Computed values

Q: What does DFT-LDA give for CuAu-ordered InGaSb2 (P-4m2, tetragonal) (remark: doubtful: it includes the strain energy of another functional's geometry)?
A: The alloy formation enthalpy from the F-43m parent compounds InSb and GaSb is 15.03 meV atom⁻¹.